At the PET-OMat-S (machine-learned potential) level, Sc3Co2Ni (space group P4/mmm) shows a volume of 15.4 A^3/atom.
At the DFT (LDA) level, tetragonal MgNbNi2 (space group P4/mmm) shows a volume of 13.2 A^3/atom.
At the DFT (LDA) level, orthorhombic KInP2S6 (space group Imm2) shows a volume of 22.1 A^3/atom.
At the DFT-PBEsol level, rhombohedral CsLuSeTe (space group R3m) shows a volume of 33.4 A^3/atom.
At the hybrid DFT (HSE06) level, AlVO4 (space group F-43m) (-2% biaxial strain in the (001) plane) shows a volume of 20.5 A^3/atom.
At the MACE-MPA-0 (machine-learned potential) level, rhombohedral SrPd2In (space group R-3m) shows a volume of 24.6 A^3/atom.
According to hybrid DFT (HSE06), Co2PtNiAl2 (space group P4mm) (remark: doubtful: the cell isn't fully relaxed) has a volume of 12.4 A^3/atom.
At the SevenNet-0 (machine-learned potential) level, tetragonal Sn3Ge2C (space group I-4m2) (remark: doubtful: it relaxed to a cell whose proportions differ from the given one's by over 8%) shows a volume of 24.4 A^3/atom.